DFT results

Ta4NbGe3 in I4/mcm, No. 140, (100) face, slab thickness = 10.1 Å by r2SCAN => work function Φ 4.51 eV